Computed values

Crystal & Space group & Method & Remark & Top optical phonon [cm-1] \\
\hline
BaCu$_2$As$_2$O$_8$ & P2$_1$/c, monoclinic & r2SCAN & without LO-TO splitting & 843 \\
TaZr$_2$C$_2$ & C2/c, monoclinic & r2SCAN & without LO-TO splitting & 655 \\
TaYLa$_2$O$_7$ & Cmcm, orthorhombic & r2SCAN & has imaginary modes; without LO-TO splitting & 851 \\
V$_5$CoO$_{12}$ & P1, triclinic & r²SCAN+U & without LO-TO splitting & 937 \\
C$_6$H$_{10}$N$_4$O$_8$S$_2$Zn & P$\bar{1}$, triclinic & r²SCAN+rVV10 & without LO-TO splitting & 3632 \\
La2PdO4 & P4/ncc & r2SCAN & without LO-TO splitting & 542 \\
CdAu2F8 & P4/mcc & r2SCAN & without LO-TO splitting & 642 \\
SnInAuSe$_3$ & Cmcm, orthorhombic & r²SCAN+rVV10 & without LO-TO splitting & 224 \\
RuCoSr$_2$O$_6$ & C2/m, monoclinic & r²SCAN+U & without LO-TO splitting & 760 \\
LiLa2HO3 & Immm & r2SCAN & without LO-TO splitting & 1348 \\
Co$_3$TeO$_8$ & R$\bar{3}$m, rhombohedral & r²SCAN+U+rVV10 & without LO-TO splitting & 670 \\
monoclinic Sr$_2$SiO$_4$ & - & r2SCAN & without LO-TO splitting & 970 \\
Cu2C2N3H2Br2 & C2/c & r2SCAN & without LO-TO splitting & 3278 \\
Mo$_2$La$_2$O$_7$ & I4$_1$/a, tetragonal & r²SCAN+U & without LO-TO splitting & 675 \\
AgCrSnSe3 & Cmcm & r2SCAN & without LO-TO splitting & 274 \\
ZrWMoO8 & P3m1 & r²SCAN+rVV10 & without LO-TO splitting & 1038 \\
Cd$_2$CaRb$_2$O$_4$ & C2/m, monoclinic & r2SCAN & without LO-TO splitting & 506 \\
Sr2AlO4 & I4/mmm & r2SCAN & without LO-TO splitting & 617 \\
LaNiBi & F-43m & r2SCAN & without LO-TO splitting & 139 \\
α-Li$_3$BN$_2$ & - & r2SCAN & without LO-TO splitting & 1724 \\
Au$_2$CaSiTe$_4$ & I222, orthorhombic & r²SCAN+rVV10 & without LO-TO splitting & 353 \\
ZnCa$_2$SrF$_8$ & P2/m, monoclinic & r2SCAN & without LO-TO splitting & 419 \\
CaPd(CO3)2 & R-3 & r2SCAN & without LO-TO splitting & 1428 \\
Mg2TaN3 & Cmc21 & r2SCAN & without LO-TO splitting & 860 \\